Calculated properties

HSE06 on r²SCAN geometries run on F-43m SiGe host with magnesium incorporated at 3.12% of the germanium lattice positions (7.3×10²⁰ cm⁻³), ordered alloy, periodically repeated neutral dopants, lattice constants fixed at the undoped r2SCAN values, no SOC (remark: not checked against measurements) finished: calculated forbidden energy gap of the dopant-free host = 1.091 eV
LAK on r²SCAN+rVV10 geometries run on 2H-MoSe2 (P63/mmc) with W on 4.17% of the Mo sites (6.7×10²⁰ cm⁻³), bulk layered crystal, periodic array of neutral dopants, at the undoped r2SCAN+rVV10 lattice, no spin-orbit coupling (remark: not checked against measurements) finished: calculated forbidden energy gap of the dopant-free host = 1.062 eV, calculated HOMO–LUMO gap of the doped supercell over the sampled k-points = 1.065 eV
r2SCAN run on wurtzite CdSe (P63mc) with Br on 6.25% of the Se sites (1.1×10²¹ cm⁻³), periodic array of neutral dopants, at the undoped r2SCAN+rVV10 lattice, no spin-orbit coupling (remark: not checked against measurements) finished: calculated forbidden energy gap of the dopant-free host = 1.120 eV
LAK on r²SCAN geometries run on F-43m ZnSe host with bromine incorporated at 3.12% of the selenium lattice positions (6.9×10²⁰ cm⁻³), periodic charge-neutral doping, pristine r2SCAN lattice constants, SOC not included (remark: not checked against measurements) finished: calculated forbidden energy gap of the dopant-free host = 2.323 eV
r2SCAN run on AlN (hexagonal, P63mc) with 2.78% Se occupancy on the N site (1.3×10²¹ cm⁻³), dopants neutral and periodically arranged, cell fixed at undoped r2SCAN, Wyckoff site symmetry m, no SOC (remark: not checked against measurements) finished: calculated forbidden energy gap of the dopant-free host = 4.882 eV, calculated HOMO–LUMO gap of the doped supercell over the sampled k-points = 0.912 eV
r2SCAN run on 2H-CdSe (P6₃mc) doped with Ga at 6.25% of the Cd sites (1.1×10²¹ Ga per cm³), regular array of uncharged dopant atoms, r2SCAN+rVV10-optimized cell of the undoped host, spin-orbit effects omitted (remark: not checked against measurements) finished: calculated forbidden energy gap of the dopant-free host = 1.123 eV
r2SCAN run on crystalline InAlP₂ (P-4m2) with 6.8×10²⁰ cm⁻³ of Zn impurities at 6.25% In-site occupancy, ordered alloy, periodically repeated neutral dopants, lattice constants fixed at the undoped r2SCAN values, no SOC (remark: not checked against measurements) finished: calculated forbidden energy gap of the dopant-free host = 1.920 eV